Calculated properties

Within rev-vdW-DF2, the elementary step cyclo[C(CHCH3)CCHCHCH]* + O* -> cyclo[C(CHCH2)CCHCHCH]* + OH* on the Ru(10-15) surface is found to have a C-H distance in the transition state (breaking bond) of 1.41 Å, a H-O distance in the transition state (forming bond) of 1.32 Å, a magnitude of the transition state's imaginary frequency (rigid slab) of 1444 cm-1, a net Bader charge on the adsorbate in the transition state of -1.51 e and a zero-point correction to the forward barrier of -0.12 eV. CNC(CH3)NC(a) → CNC(CH2)NC(a) + H(a) on the Rh(111) surface with a preadsorbed oxygen density of 9.9 atoms/nm² (slab area 1.01 × 10⁻¹⁴ cm² per cell) was studied in rev-vdW-DF2 (remark: the layer rearranges into a higher form than its reference, and a lower one may exist; the search may have missed a lower arrangement of the layer), where its C-H distance in the transition state (breaking bond) equals 1.86 Å, its magnitude of the transition state's imaginary frequency (rigid slab) equals 262 cm-1, its net Bader charge on the adsorbate in the transition state equals -0.32 e and its zero-point correction to the forward barrier equals -0.17 eV. Within rev-vdW-DF2, the decomposition of surface-bound CH3CH2C to surface-bound CH3CHC and hydrogen adatom on Ni(111) is found to have a C-H distance in the transition state (breaking bond) of 1.56 Å, a magnitude of the transition state's imaginary frequency (rigid slab) of 953 cm-1, a net Bader charge on the adsorbate in the transition state of -0.39 e and a zero-point correction to the forward barrier of -0.16 eV. the reaction CH3C(CH3)N* + O* → CH3C(CH2)N* + OH* on Mo(110) was studied in rev-vdW-DF2, where its C-H distance in the transition state (breaking bond) equals 1.51 Å, its H-O distance in the transition state (forming bond) equals 1.14 Å, its magnitude of the transition state's imaginary frequency (rigid slab) equals 922 cm-1, its net Bader charge on the adsorbate in the transition state equals -1.86 e and its zero-point correction to the forward barrier equals -0.12 eV. Within rev-vdW-DF2, the decomposition of surface-bound CH3CH2CH3 to surface-bound CH3CH2CH2 and hydrogen adatom on Ir(211) is found to have a C-H distance in the transition state (breaking bond) of 1.50 Å, a magnitude of the transition state's imaginary frequency (rigid slab) of 808 cm-1, a net Bader charge on the adsorbate in the transition state of 0.08 e and a zero-point correction to the forward barrier of -0.10 eV. Within rev-vdW-DF2, CH3C(N)NC(CH2)O* + O* → CH3C(N)NC(CH)O* + OH* on Cu(111) is found to have a C-H distance in the transition state (breaking bond) of 1.42 Å, a H-O distance in the transition state (forming bond) of 1.28 Å, a magnitude of the transition state's imaginary frequency (rigid slab) of 1484 cm-1, a net Bader charge on the adsorbate in the transition state of -2.04 e and a zero-point correction to the forward barrier of -0.16 eV.